Simulation summary

Within r²SCAN+DMFT at 300 K with a fixed double counting, paramagnetic, with an assumed rate for phonons, L11 CoPt (double counting: fixed, bands: r2scan, kelvin: 300) is found to have a paramagnetic ρ_DMFT(300 K) of 18 μΩ cm.